{"compound": "wurtzite AlN", "space_group": "P63mc", "system": "C on N's site next to Mg on Al's site, charge +1, spin 1/2, about C1 symmetry, nucleus: Al with 4 N at 1.87 to 1.99 Å, 3.0 Å from the atom with the most spin", "method": "DD-PBE0 on HSE06 geometries", "remark": "this charge is never the stable one; the isotropic part lacks core polarization", "isotropic component of the aluminum-27 hyperfine interaction [MHz]": 25.0, "b(²⁷Al) = (A_∥ − A_iso)/2 [MHz]": 2.65}
{"compound": "sapphire (aluminium oxide)", "system": "complex formed by an O-site vacancy and Hf incorporated on the Al sublattice, charge 0, spin 1/2, about C1 symmetry, nucleus: Al with 5 O at 1.88 to 2.02 Å, 2.91 Å from the atom with the most spin", "method": "DD-PBE0 on HSE06 geometries", "remark": "the isotropic part lacks core polarization", "isotropic component of the aluminum-27 hyperfine interaction [MHz]": 172, "b(²⁷Al) = (A_∥ − A_iso)/2 [MHz]": 10.1}